Calculated properties

crystal & symmetry & functional & remark & result \\
\hline
TiTa$_2$Al & P4/mmm, No. 123 & DFT-r2SCAN & - & ε″ (interband, 3 eV) 20; ε″ (interband, 5 eV) 7.9 \\
TaPt9Al2 & P4/mmm & DFT-r2SCAN & - & ε″ (interband, 0.5 eV) 23; ε″ (interband, 0.75 eV) 22; ε″ (interband, 1 eV) 29; ε″ (interband, 1.25 eV) 31; ε″ (interband, 1.5 eV) 31; ε″ (interband, 2 eV) 36 \\
TiRhCuAl & F-43m, No. 216 & DFT-r2SCAN & - & compression modulus 179 GPa \\
CaCuP$_2$O$_7$ & P-1, No. 2 & r²SCAN+U & - & number of electrons in occupied 3d states per Cu atom 9.2; occupied Cu 3d band center relative to the valence band maximum -3.06 eV; number of electrons in occupied 3p states per P atom 1.1; occupied P 3p band center relative to the valence band maximum -5.33 eV; number of electrons in occupied 2p states per O atom 5.1; occupied O 2p band center relative to the valence band maximum -2.93 eV \\
TlAgHg$_2$Cl$_8$ & P-1, No. 2 & r²SCAN+rVV10 & - & electron effective mass at 24° from [111] 0.73 m₀; effective electron mass at 15° to the c direction 0.84 m₀; electron effective mass at 6° from [1−10] 1.3 m₀ \\
CaScTiPt$_2$ & I-4m2, No. 119 & DFT-r2SCAN & - & modulus of elasticity in shear 29.5 GPa; modulus of elasticity 81.1 GPa; Poisson's ratio (μ) 0.37; mass density 8.19 g/cc; bulk modulus under hydrostatic loading 106 GPa; elastic anisotropy index Aᵁ 0.27 \\
CaCuAu$_4$Ga$_2$ & R-3m, No. 166 & DFT-r2SCAN & - & mean atomic volume 18.5 Å³/atom \\
TbB2 & P6/mmm & DFT-r2SCAN & metallic, and in good metals electrons carry most of the heat & Pugh's ratio B/G 1.10; longitudinal sound velocity 6.76 km s⁻¹; transverse wave speed c$_T$ 4.33 km s⁻¹; Debye velocity 4.76 km s⁻¹; Debye temp. 614 K; minimum lattice contribution to the thermal conductivity 1.6 W m-1 K-1 \\
Ca$_{12}$Zn$_6$Ga & Im-3, No. 204 & DFT-r2SCAN & - & Fermi-level DOS projected onto Ca 3d orbitals (per eV per Ca atom) 0.42; Fermi-level DOS projected onto Zn 3d orbitals (per eV per Zn atom) 0.004; Fermi-level DOS projected onto Ga 4s orbitals (per eV per Ga atom) 0.007; Fermi-level DOS projected onto Ga 4p orbitals (per eV per Ga atom) 0.71 \\
La$_3$Ag$_4$Si$_4$ & Immm, No. 71 & DFT-r2SCAN & - & ratio of absorption cross-section to particle volume for a small sphere suspended in water at wavelengths of 400 to 700 nm 16 μm²/μm³; ratio of absorption cross-section to particle volume for a small sphere suspended in water at wavelengths of 700 to 1350 nm 7.2 μm²/μm³ \\
Ca$_2$Ni$_3$AlGe$_4$ & P-4m2, No. 115 & DFT-r2SCAN & - & modulus of the aluminum nuclear quadrupole coupling e²Qq/h 2.52 MHz; frequency of the uppermost Al NQR line 0.755 MHz \\
Pt(IO$_3$)$_4$ & P-1, No. 2 & r²SCAN+rVV10 & - & hole effective mass at 20 degrees from the direction perpendicular to the bc plane 3.6 m₀; m* of holes at 20° from the c-axis 6.7 m₀; hole mass 4° off the (010) normal 21 m₀ \\
ZrNi3Ga2 & P63/mmc & DFT-r2SCAN & - & ratio of absorption cross-section to particle volume for a small sphere suspended in water at wavelengths of 400 to 700 nm 15 μm²/μm³; ratio of absorption cross-section to particle volume for a small sphere suspended in water at wavelengths of 700 to 1350 nm 6.8 μm²/μm³ \\
Sr2BiGaSe5 & Cmc21 & r²SCAN+rVV10 shifted to the HSE06 gap & - & theoretical absorption threshold measured from the band-gap energy 0.44 eV; absorption threshold for vertical transitions at α = 10 μm⁻¹ 3.07 eV; α$_{direct}$ at λ = 589 nm 0.77 per μm; ideal PCE at 0.5 μm absorber thickness (direct transitions only) 16.0 % \\
Ba$_3$Ni$_2$Ga$_9$ & Immm, No. 71 & DFT-r2SCAN & - & mean atomic volume 21.9 Å³/atom \\
RhPd$_3$Si$_4$ & Pm, No. 6 & DFT-r2SCAN & - & number of electrons in occupied 4d states per Rh atom 8.4; occupied Rh 4d band center relative to the Fermi level -3.61 eV; number of electrons in occupied 4d states per Pd atom 9.2; occupied Pd 4d band center relative to the Fermi level -4.56 eV; number of electrons in occupied 3p states per Si atom 2.7; occupied Si 3p band center relative to the Fermi level -4.42 eV \\
Cu2AgZn2Ga2 & C2/m & DFT-r2SCAN & - & NN Cu–Zn separation 2.53 Å; NN Cu–Ga separation 2.56 Å; NN Ag–Ga separation 2.71 Å \\
Ag2MgZr2F14 & C2/m & DFT-r2SCAN & - & Pugh's ratio B/G 2.50; longitudinal sound velocity 5.30 km s⁻¹; transverse wave speed c$_T$ 2.71 km s⁻¹; Debye velocity 3.03 km s⁻¹; Debye temp. 372 K; minimum lattice contribution to the thermal conductivity 1.0 W m-1 K-1 \\
Sc$_8$CoPd$_2$ & C2/m, No. 12 & DFT-r2SCAN & - & Fermi-level DOS projected onto Sc 3d orbitals (per eV per Sc atom) 0.86; Fermi-level DOS projected onto Co 3d orbitals (per eV per Co atom) 0.23; Fermi-level DOS projected onto Pd 4d orbitals (per eV per Pd atom) 0.12 \\
LaGaTeO$_6$ & P-31c, No. 163 & DFT-HSE06 & - & theoretical minimum vertical gap between the valence and conduction bands 5.35 eV; bandgap calculated with spin–orbit coupling (SOC) 5.28 eV; theoretical E$_g$^dir (with SOC) 5.33 eV \\
La$_2$Zn$_5$Sn & Cmcm, No. 63 & DFT-r2SCAN & - & L* 79; a* (CIELAB colour) -1; b* coordinate in CIELAB colour space 0.00; chroma (C*$_{ab}$) 1 \\
PaGeS4 & I41/amd & DFT-r2SCAN & - & NN Ge–S separation 2.28 Å; NN Pa–S separation 2.75 Å \\
Sc$_8$Ge$_3$AsTe$_4$ & R-3m, No. 166 & DFT-r2SCAN & - & V$_{zz}$ at the Ge nucleus 0.64 ×10²¹ V/m²; η$_Q$(Ge) 0.38; modulus of the germanium nuclear quadrupole coupling e²Qq/h 3.02 MHz; frequency of the uppermost Ge NQR line 0.498 MHz; V$_{zz}$ at the As nucleus 0.20 ×10²¹ V/m²; η$_Q$(As) 0.00 \\
MoFe4 & I4/m & DFT-r2SCAN & - & compression modulus 198 GPa \\